formula, symmetry, method, remark, result, lab value
monoclinic Cs₃ErSc₂Te₆, "C2/m, no. 12", HSE, 4f levels left out, computed minimum direct band gap 2.28 eV; computed band gap with SOC 1.36 eV; computed lowest direct energy gap with spin–orbit effects 1.99 eV, -
monoclinic C₂H₈AuBrN₄S₂, "C2/c, no. 15", HSE, -, computed bandgap 3.83 eV, -
HfTiTaNb, P4mm, r²SCAN, -, shortest Ti–Nb bond length 2.81 angstrom; shortest Ta–Nb bond length 2.82 angstrom; shortest Hf–Ta bond length 3.00 angstrom, -
trigonal AsI₃, "P3̄1m, no. 162", r²SCAN+rVV10 shifted to the HSE06 gap, -, refractive index at 589 nm (E ⊥ c) 3.67; refractive index nc at 589 nm 3.29, "AsI3 (D0_5 type, R-3): refractive index 2.59 (single crystal, in the basal plane); AsI3 (hexagonal, R-3): refractive index 2.23 (at 589 nm, along c, approximate)"
cubic LiY₂Os, "Fm3̄m, no. 225", r²SCAN, -, σ_abs/V for a small spherical nanoparticle in water at λ = 400–700 nm 20 μm²/μm³; σ_abs/V for a small spherical nanoparticle in water at λ = 700–1350 nm 7.5 μm²/μm³, -
trigonal Pb₂SCl₂, "P3̄m1, no. 164", r²SCAN, -, r2SCAN band gap without spin-orbit coupling 1.97 eV, -
monoclinic La₂RhTe, "P2₁/m, no. 11", r²SCAN+rVV10, -, unscreened free-carrier plasma energy ħω_p 3.03 eV; minimum unscreened ħω_p over polarizations 2.53 eV; lowest plasmon energy 10.05 eV; solar-weighted absorptance of an optically thick sample 59 %; T_lum (film thickness 10 nm) 37 %; spectral width of the hyperbolic regime 0.07 eV, -
triclinic C₉H₁₇B₁₀NO, "P1̄, no. 2", r²SCAN+rVV10 shifted to the HSE06 gap, -, "refractive index n at 49° from [100] (λ = 589 nm) 1.68; principal refractive index at 589 nm (axis inclined 22° to c) 1.84; n (λ = 589 nm, E at 34° to b) 1.92", -
orthorhombic Sc₆Co₅Ni, "Cmmm, no. 65", r²SCAN, -, partial DOS of Sc 3d states at EF per eV and Sc atom 0.31; partial DOS of Co 3d states at EF per eV and Co atom 0.14; partial DOS of Ni 3d states at EF per eV and Ni atom 0.11, -
Sr2BiCmO6, P21/c, r²SCAN, -, per-atom electron population of the occupied Bi(6s) states 1.0; band center ε_6s − E_VBM of occupied Bi states -9.32 eV; per-atom electron population of the occupied Bi(6p) states 1.1; band center ε_6p − E_VBM of occupied Bi states -4.72 eV; Cm 6d electron count per atom (filled states) 1.3; occupied Cm 6d band center relative to the VBM -3.24 eV, -
monoclinic Cs₂Cu₂ThSe₄, "C2/m, no. 12", r²SCAN+rVV10, -, electron effective mass 0.77 m0, -
Li2NiCr(PO4)2, P21/m, r²SCAN+U, -, principal component of the electric field gradient at the nickel site -1.64 ×10²¹ V/m²; Ni-site field-gradient asymmetry parameter 0.09; size of the Ni NMR quadrupolar coupling CQ 6.41 MHz; highest-frequency Ni NQR line 3.21 MHz; principal component of the electric field gradient at the chromium site 9.20 ×10²¹ V/m²; Cr-site field-gradient asymmetry parameter 0.10, -